First-principles data

| Crystal | Symmetry | Functional | Volume per atom [Å³/atom] |
|---|---|---|---|
| CuAlAs4 | P41 | r²SCAN | 22.6 |
| InAlO3 | Pna2_1, no. 33 | r²SCAN | 11.3 |
| Tb5YN4 | Cm, no. 8 | r²SCAN | 18.5 |
| LiAg11Au4 | I4/mmm, no. 139 | r²SCAN | 17.1 |
| CdIn | P4/nmm, no. 129 | r2SCAN+rVV10 | 23.3 |
| MgMnV(BO3)2 | Pnn2, no. 34 | r²SCAN | 9.8 |
| Pt4ZnSi3 | R3, no. 146 | PBEsol | 14.2 |
| Na2AgCu3O6 | C2/m, no. 12 | r2SCAN+U | 11.2 |
| Ca2ZrN2 | P-3m1, no. 164 | r²SCAN | 17.4 |
| NaCdSb | Pbca | r²SCAN | 26.7 |
| K3InBi2 | Ibam | r2SCAN+rVV10 | 40.9 |
| FeGa2(PO4)3 | Cmcm, no. 63 | r2SCAN+U | 10.5 |